Computed values

At the r2SCAN+rVV10 with HSE06 band edges level, Ru(0001)/In$_{2}$O$_{3}$(0001) (corundum structure) shows an electron barrier of -0.0874 eV.
At the r2SCAN+rVV10 with HSE06 band edges level, Fd$\bar{3}$m MgCu$_{2}$(110)/Ia$\bar{3}$ In$_{2}$O$_{3}$(110) (remark: this method failed a lab check: a barrier's change between two metals on one substrate) shows an electron barrier of -0.343 eV and a hole barrier of 2.95 eV.
According to r2SCAN+rVV10 with HSE06 band edges, Fm$\bar{3}$m Pt(110)/Fd$\bar{3}$m La$_{2}$Hf$_{2}$O$_{7}$(110) (remark: this method failed a lab check: a barrier's change between two metals on one substrate) has an electron barrier of 2.83 eV and a hole barrier of 3.07 eV.
According to r2SCAN+rVV10 with HSE06 band edges, P4132 Nb3Al2C(110) on Pm-3m KTaO3(110) (remark: this method failed a lab check: a barrier's change between two metals on one substrate) has an electron barrier of -0.192 eV and a hole barrier of 3.62 eV.
At the r2SCAN+rVV10 with HSE06 band edges level, Pbcn W$_{2}$C(010)/F$\bar{4}$3m BAs(110) (remark: this method failed a lab check: a barrier's change between two metals on one substrate) shows an electron barrier of 1.61 eV and a hole barrier of 0.145 eV.
At the r2SCAN+rVV10 with HSE06 band edges level, Pm$\bar{3}$m NbRh$_{3}$(110)/P6$_{3}$mc AlN(11$\bar{2}$0) (remark: this method failed a lab check: a barrier's change between two metals on one substrate) shows an electron barrier of 3.08 eV and a hole barrier of 2.56 eV.
According to r2SCAN with HSE06 band edges, NiGe deposited on Ga$_{2}$AsSb(001) (remark: this method failed a lab check: a barrier's change between two contacts on one III–V crystal; this method failed a lab check: a barrier's change between two nitrides or other such compounds on Si or Ge) has an electron barrier of 0.142 eV and a hole barrier of 0.270 eV.
According to r2SCAN with hybrid band edges, GaN with an a-BYO$_{3}$ overlayer (remark: a learned potential made the glass; this method failed a lab check: barrier for electrons) has an electron barrier of 2.70 eV.
At the r2SCAN+rVV10 with HSE06 band edges level, Fm$\bar{3}$m Pt(100)/Pnma LaLuO$_{3}$(100) (remark: this method failed a lab check: a barrier's change between two metals on one substrate) shows an electron barrier of 3.81 eV and a hole barrier of 2.75 eV.
According to r2SCAN with HSE06 band edges, Ho deposited on BeTe(110) (remark: this method failed a lab check: a barrier's change between two contacts on one III–V crystal; this method failed a lab check: a barrier's change between two nitrides or other such compounds on Si or Ge; 4f levels left out) has an electron barrier of 0.871 eV and a hole barrier of 1.54 eV.
According to r2SCAN+rVV10 with HSE06 band edges, Fm-3m Pt(110) on P2/c LuTaO4(010) (remark: this method failed a lab check: a barrier's change between two metals on one substrate) has an electron barrier of 1.81 eV and a hole barrier of 3.90 eV.
According to r2SCAN+rVV10 with HSE06 band edges, Fd$\bar{3}$m TiW(100) [bcc (100)]/R$\bar{3}$m CdCl$_{2}$(0001), fit 2 (remark: this method failed a lab check: a barrier's change between two metals on one substrate) has an electron barrier of 1.04 eV and a hole barrier of 3.83 eV.
According to r2SCAN+rVV10 with HSE06 band edges, the InSe monolayer/Ca$_{2}$N interface (remark: the sheet didn't stay whole; this method failed a lab check: a barrier's change between two contacts, against spectra) has an electron barrier of 0.348 eV and a hole barrier of 2.06 eV.
At the r2SCAN+rVV10 with HSE06 band edges level, R$\bar{3}$c Ni$_{3}$C(01$\bar{1}$2)/Fm$\bar{3}$m Li$_{3}$Sb(110), fit 2 (remark: this method failed a lab check: a barrier's change between two metals on one substrate) shows an electron barrier of 0.752 eV and a hole barrier of 0.277 eV.
At the r2SCAN with HSE06 band edges level, Au on GaP(001) (remark: this method failed a lab check: a barrier's change between two contacts on one III–V crystal; this method failed a lab check: a barrier's change between two nitrides or other such compounds on Si or Ge) shows an electron barrier of 1.35 eV and a hole barrier of 0.882 eV. When Au on GaP is measured, the Schottky barrier for electrons is 1.34 eV (300 K, n-type, chemically etched surface, C-V) and the Schottky barrier for holes is 0.94 eV (interface Fermi level above valence-band maximum).
At the r2SCAN+rVV10 with HSE06 band edges level, Fm-3m Pt(111) on P42/nmc ZrO2(101) (remark: this method failed a lab check: a barrier's change between two metals on one substrate) shows an electron barrier of 2.63 eV and a hole barrier of 3.07 eV.
According to r2SCAN+rVV10 with HSE06 band edges, P6/mmm NbAu2(11-20) on Fm-3m SrS(100) (remark: this method failed a lab check: a barrier's change between two metals on one substrate) has an electron barrier of 0.675 eV and a hole barrier of 2.74 eV.
According to r2SCAN+rVV10 with HSE06 band edges, Pa$\bar{3}$ PdSb$_{2}$(100)/Fm$\bar{3}$m RbH(100) (remark: this method failed a lab check: a barrier's change between two metals on one substrate) has an electron barrier of 2.47 eV and a hole barrier of 1.43 eV.
At the r2SCAN+rVV10 with HSE06 band edges level, Im-3m Fe(110) on R-3m B6P(0001), fit 3 (remark: this method failed a lab check: a barrier's change between two metals on one substrate) shows an electron barrier of 1.21 eV and a hole barrier of 1.99 eV.
At the r2SCAN+rVV10 with HSE06 band edges level, the HfS$_{2}$ monolayer/Pt(100) interface (remark: the sheet didn't stay whole; this method failed a lab check: a barrier's change between two contacts, against spectra) shows an electron barrier of 0.726 eV and a hole barrier of 1.33 eV.
At the r2SCAN with HSE06 band edges level, Zr deposited on InGaP$_{2}$(001) (remark: this method failed a lab check: a barrier's change between two contacts on one III–V crystal; this method failed a lab check: a barrier's change between two nitrides or other such compounds on Si or Ge) shows an electron barrier of 0.557 eV and a hole barrier of 1.18 eV.
At the r2SCAN+rVV10 with HSE06 band edges level, Pnnm NiSb$_{2}$(101)/I4/mmm SnF$_{4}$(001) (remark: this method failed a lab check: a barrier's change between two metals on one substrate) shows an electron barrier of 0.0222 eV and a hole barrier of 5.52 eV.
At the r2SCAN+rVV10 with HSE06 band edges level, Fm$\bar{3}$m ThSe(100)/F$\bar{4}$3m AlSb(110) (remark: this method failed a lab check: a barrier's change between two metals on one substrate) shows an electron barrier of 0.738 eV and a hole barrier of 0.816 eV.
According to r2SCAN+rVV10 with HSE06 band edges, the ZrNCl monolayer/Pt(111) interface (remark: this method failed a lab check: a barrier's change between two contacts, against spectra) has an electron barrier of 0.667 eV and a hole barrier of 2.21 eV.